{"compound": "Ta2W2SSe7", "space_group": "Pm", "method": "r2SCAN+D3(BJ)", "volume [Å³/atom]": 21}
{"compound": "In4TeSe2S", "space_group": "R3m", "system": "neutral antisite S on the In sublattice (site 1 of 4), 32-atom supercell, elemental reference states", "method": "PBE+D3(BJ)", "remark": "doubtful", "formation energy [eV]": 2.0}
{"compound": "InGaSeTe", "space_group": "P3m1", "system": "isolated sheet, 2-layer slab", "method": "HSE06@PBE", "calculated band gap [eV]": 1.7}
{"compound": "HfGeO4", "space_group": "Cmmm", "system": "(100) surface, 6.5 Å film", "method": "CHGNet 0.3.0+D3(BJ) (machine-learned potential)", "surface energy [J/m2]": 0.9}
{"compound": "alpha-GeTe", "space_group": "R3m", "system": "(11-20)-oriented surface, t_film = 8.3 Å", "method": "HSE06@PBE", "calculated smallest direct gap [eV]": 1.038}
{"compound": "RuIr", "space_group": "P-6m2", "system": "(11-20)-oriented surface, t_film = 6.8 Å", "method": "BLYP", "density of states within about 0.2 eV of the Fermi level [states/eV per atom]": 1.454}
{"compound": "ScInN2", "space_group": "Pmn21", "system": "neutral Li interstitial, 32-atom cell", "method": "DFT (r2SCAN)", "largest shift of a host atom [Å]": 0.126}
{"compound": "Ba2Bi2O2Se3", "space_group": "C2/m", "system": "S substituting for Se (6-fold site), 1 in 9", "method": "DFT-PBEsol", "lattice constant a [Å]": 13.88, "lattice constant b [Å]": 4.156, "lattice constant c [Å]": 9.759, "mean distance from the doped site to its 2 nearest neighbours [Å]": 2.790, "change in volume per atom [%]": -0.694}